| compound | case | method | remark | result |
|---|---|---|---|---|
| amorphous Ga-Zn oxide (Ga:Zn = 2:1) | O atom (neighbours Ga at 1.86 Å (which has 4 O), Ga at 1.86 Å (4 O), Ga at 1.99 Å (4 O); 2.73 Å from the defect) at an O vacancy (charge +1; the missing O was bonded to 2 Ga and 1 Zn; nearest metals Zn at 1.6 Å, Ga at 1.7 Å, Ga at 3.1 Å, Ga at 3.3 Å and Ga at 3.3 Å) | r²SCAN | a learned potential made the glass; this form is never the stable one in HSE06 | l = 0 component of the spin population in the atom's PAW augmentation sphere 0.013 electrons; p-projected spin density integrated over the atomic PAW sphere 0.048 electrons |
| amorphous In-Ga-Zn oxide (In:Ga:Zn = 1:3:6) | Zn atom (neighbours O at 1.93, 2.04 and 2.08 Å; H at 1.82 Å; nearest metal Zn at 2.84 Å; 1.69 Å from the defect) at an O vacancy holding one H (charge 0; as H on metal; the missing O was bonded to 1 In, 1 Ga and 2 Zn; nearest metals Zn at 1.7 Å, Zn at 1.9 Å, Ga at 2.2 Å, In at 2.3 Å and Zn at 2.8 Å) | r²SCAN | a learned potential made the glass; it may ionize in a larger cell; this form is never the stable one in HSE06 | l = 0 component of the spin population in the atom's PAW augmentation sphere 0.031 electrons; p-projected spin density integrated over the atomic PAW sphere 0.027 electrons; d-orbital spin population in the atom's PAW sphere 0.015 electrons |
| low-density a-InGaZnO₄ (ρ = 4.75 g/cm³) | H atom (neighbours Zn at 1.77 Å (which has 3 O), In at 1.88 Å (4 O); nearest O at 2.80 and 2.83 Å) at an O vacancy holding one H (charge 0; as H on metal; the missing O was bonded to 1 In, 1 Ga and 1 Zn; nearest metals In at 1.7 Å, Zn at 2.2 Å, Zn at 3.2 Å, In at 3.4 Å and Ga at 3.4 Å) | LAK on r2SCAN geometries | a learned potential made the glass; this form is never the stable one in HSE06 | l = 0 component of the spin population in the atom's PAW augmentation sphere 0.006 electrons |
| non-crystalline In-Zn oxide of metal composition In:Zn = 2:1 | O atom (neighbours Zn at 2.09 Å (which has 5 O), Zn at 2.14 Å (5 O), In at 2.22 Å (6 O), In at 2.25 Å (5 O); 2.76 Å from the defect) at an O vacancy holding one H (charge 0; as H on metal; the missing O was bonded to 3 In; nearest metals In at 2.0 Å, In at 2.0 Å, In at 2.7 Å, In at 3.4 Å and In at 3.5 Å) | r²SCAN | a learned potential made the glass; it may ionize in a larger cell; this form is never the stable one in HSE06 | l = 0 component of the spin population in the atom's PAW augmentation sphere 0.005 electrons; p-projected spin density integrated over the atomic PAW sphere 0.049 electrons |
| amorphous multicomponent oxide with In, Ga and Zn cations in a mole ratio of 2:3:1 | In atom (neighbours O at 2.11, 2.12, 2.16, 2.16 and 2.21 Å; nearest metal Ga at 3.02 Å; 2.36 Å from the defect) at an O vacancy holding two H (charge +1; as H2; the missing O was bonded to 1 In, 2 Ga and 1 Zn; nearest metals Ga at 2.1 Å, Ga at 2.3 Å, In at 2.4 Å, Zn at 2.8 Å and Ga at 3.4 Å) | r²SCAN | a learned potential made the glass; this form is never the stable one in HSE06 | l = 0 component of the spin population in the atom's PAW augmentation sphere 0.016 electrons; p-projected spin density integrated over the atomic PAW sphere 0.014 electrons; d-orbital spin population in the atom's PAW sphere 0.007 electrons |
| non-crystalline In-Ga oxide of metal composition In:Ga = 1:2 | In atom (neighbours O at 2.03, 2.06, 2.08 and 2.14 Å; nearest metal Ga at 3.00 Å; 2.37 Å from the defect) at an O vacancy (charge +1; the missing O was bonded to 1 In and 2 Ga; nearest metals Ga at 1.5 Å, Ga at 1.9 Å, In at 2.4 Å, Ga at 3.5 Å and Ga at 3.5 Å) | LAK on r2SCAN geometries | a learned potential made the glass; this form is never the stable one in HSE06 | l = 0 component of the spin population in the atom's PAW augmentation sphere 0.002 electrons; p-projected spin density integrated over the atomic PAW sphere 0.004 electrons; d-orbital spin population in the atom's PAW sphere 0.005 electrons |
| non-crystalline In-Ga oxide of metal composition In:Ga = 1:5 | O atom (neighbours Ga at 1.89 Å (which has 5 O), Ga at 1.96 Å (4 O), Ga at 2.02 Å (4 O), In at 2.58 Å (5 O); H at 2.29 Å; 1.7 Å from the defect) at an O vacancy holding one H (charge 0; as H on metal; the missing O was bonded to 3 Ga; nearest metals Ga at 1.7 Å, Ga at 1.8 Å, Ga at 2.2 Å, Ga at 3.4 Å and Ga at 3.5 Å) | HSE06 on r2SCAN geometries | a learned potential made the glass; it may ionize in a larger cell; this form is never the stable one in HSE06 | l = 0 component of the spin population in the atom's PAW augmentation sphere 0.015 electrons; p-projected spin density integrated over the atomic PAW sphere 0.080 electrons |
| non-crystalline Ga-Zn oxide of metal composition Ga:Zn = 5:1 | Ga atom (neighbours O at 1.82, 1.85, 1.93 and 2.12 Å; nearest metal Ga at 2.78 Å; 1.74 Å from the defect) with the most spin in its sphere at an O vacancy (charge +1; the missing O was bonded to 2 Ga and 1 Zn; nearest metals Ga at 1.6 Å, Ga at 1.7 Å, Zn at 2.2 Å, Ga at 2.9 Å and Ga at 3.2 Å) | LAK on r2SCAN geometries | a learned potential made the glass; this form is never the stable one in HSE06 | l = 0 component of the spin population in the atom's PAW augmentation sphere 0.064 electrons; p-projected spin density integrated over the atomic PAW sphere 0.055 electrons; d-orbital spin population in the atom's PAW sphere 0.010 electrons |
| amorphous multicomponent oxide with In, Ga and Zn cations in a mole ratio of 1:1:2 | O atom (neighbours In at 2.07 Å (which has 3 O), In at 2.08 Å (6 O), In at 2.13 Å (6 O); 3.4 Å from the defect) at an O vacancy holding one H (charge 0; as H on metal; the missing O was bonded to 3 In and 1 Zn; nearest metals Zn at 1.9 Å, In at 2.2 Å, In at 2.8 Å, In at 3.4 Å and Zn at 3.8 Å) | r²SCAN | a learned potential made the glass; this form is never the stable one in HSE06 | l = 0 component of the spin population in the atom's PAW augmentation sphere 0.007 electrons; p-projected spin density integrated over the atomic PAW sphere 0.090 electrons |
| amorphous multicomponent oxide with In, Ga and Zn cations in a mole ratio of 1:2:1 | O atom (neighbours Ga at 1.81 Å (which has 3 O), In at 2.07 Å (5 O), Zn at 2.07 Å (4 O); 4.4 Å from the defect) at an O vacancy holding one H (charge 0; as H on metal; the missing O was bonded to 1 In, 1 Ga and 1 Zn; nearest metals Ga at 1.8 Å, In at 2.1 Å, Zn at 2.5 Å, Ga at 2.9 Å and Zn at 3.1 Å) | r²SCAN | a learned potential made the glass; it may ionize in a larger cell; this form is never the stable one in HSE06 | l = 0 component of the spin population in the atom's PAW augmentation sphere 0.004 electrons; p-projected spin density integrated over the atomic PAW sphere 0.049 electrons |
| amorphous multicomponent oxide with In, Ga and Zn cations in a mole ratio of 1:4:1 | Ga atom (neighbours O at 1.90, 1.92, 1.94 and 2.07 Å; nearest metal Ga at 2.84 Å; 1.86 Å from the defect) with the most spin in its sphere at an O vacancy (charge +1; the missing O was bonded to 3 In and 1 Ga; nearest metals Ga at 1.9 Å, In at 2.3 Å, In at 2.6 Å, In at 2.6 Å and Ga at 3.2 Å) | LAK on r2SCAN geometries | a learned potential made the glass; this form is never the stable one in HSE06 | l = 0 component of the spin population in the atom's PAW augmentation sphere 0.074 electrons; p-projected spin density integrated over the atomic PAW sphere 0.059 electrons; d-orbital spin population in the atom's PAW sphere 0.007 electrons |
| non-crystalline In-Zn oxide of metal composition In:Zn = 1:3 | In atom (neighbours O at 2.11, 2.14, 2.16, 2.17 and 2.30 Å; nearest metal Zn at 3.02 Å; 2.6 Å from the defect) at an O vacancy (charge +1; the missing O was bonded to 1 In and 3 Zn; nearest metals Zn at 1.9 Å, Zn at 2.0 Å, Zn at 2.4 Å, In at 2.6 Å and Zn at 3.1 Å) | r²SCAN | a learned potential made the glass; it may ionize in a larger cell; this form is never the stable one in HSE06 | l = 0 component of the spin population in the atom's PAW augmentation sphere 0.004 electrons; p-projected spin density integrated over the atomic PAW sphere 0.001 electrons; d-orbital spin population in the atom's PAW sphere 0.002 electrons |
| amorphous multicomponent oxide with In, Ga and Zn cations in a mole ratio of 4:2:3 | In atom (neighbours O at 2.05, 2.14, 2.14 and 2.29 Å; nearest metal Ga at 3.18 Å; 1.88 Å from the defect) with the most spin in its sphere at an O vacancy (charge +1; the missing O was bonded to 3 In; nearest metals In at 1.9 Å, In at 2.2 Å, In at 2.3 Å, Ga at 3.0 Å and Zn at 3.1 Å) | HSE06 on r2SCAN geometries | a learned potential made the glass; it may ionize in a larger cell; this form is never the stable one in HSE06 | l = 0 component of the spin population in the atom's PAW augmentation sphere 0.083 electrons; p-projected spin density integrated over the atomic PAW sphere 0.062 electrons; d-orbital spin population in the atom's PAW sphere 0.009 electrons |
| amorphous In-Ga-Zn oxide (In:Ga:Zn = 1:3:2) | In atom (neighbours O at 2.09, 2.14, 2.16, 2.17 and 2.26 Å; nearest metal Zn at 3.03 Å; 5.8 Å from the defect) at an O vacancy holding one H (charge 0; as H on metal; the missing O was bonded to 2 Ga and 1 Zn; nearest metals Ga at 1.7 Å, Zn at 2.0 Å, Ga at 2.8 Å, Ga at 3.3 Å and Ga at 3.3 Å) | HSE06 on r2SCAN geometries | a learned potential made the glass; it may ionize in a larger cell; this form is never the stable one in HSE06 | l = 0 component of the spin population in the atom's PAW augmentation sphere 0.002 electrons; p-projected spin density integrated over the atomic PAW sphere -0.001 electrons; d-orbital spin population in the atom's PAW sphere 0.000 electrons |
| amorphous multicomponent oxide with In, Ga and Zn cations in a mole ratio of 5:1:6 | O atom (neighbours In at 2.07 Å (which has 3 O), Zn at 2.08 Å (4 O), Zn at 2.12 Å (4 O), In at 2.22 Å (6 O); 3.11 Å from the defect) at an O vacancy (charge +1; the missing O was bonded to 1 In and 3 Zn; nearest metals In at 1.6 Å, Zn at 2.0 Å, Zn at 2.2 Å, Zn at 2.6 Å and Zn at 3.0 Å) | HSE06 on r2SCAN geometries | a learned potential made the glass; this form is never the stable one in HSE06 | l = 0 component of the spin population in the atom's PAW augmentation sphere 0.006 electrons; p-projected spin density integrated over the atomic PAW sphere 0.085 electrons |
| non-crystalline In-Zn oxide of metal composition In:Zn = 1:1 | Zn atom (neighbours O at 1.89, 1.96, 2.05 and 2.11 Å; H at 1.77 Å; nearest metal In at 3.01 Å; 1.77 Å from the defect) at an O vacancy holding two H (charge +1; as two H on metals; the missing O was bonded to 2 In and 1 Zn; nearest metals Zn at 1.8 Å, In at 2.1 Å, In at 2.2 Å, In at 3.2 Å and In at 3.4 Å) | LAK on r2SCAN geometries | a learned potential made the glass; the structure isn't a minimum in HSE06; this form is never the stable one in HSE06 | l = 0 component of the spin population in the atom's PAW augmentation sphere -0.010 electrons; p-projected spin density integrated over the atomic PAW sphere -0.006 electrons; d-orbital spin population in the atom's PAW sphere 0.092 electrons |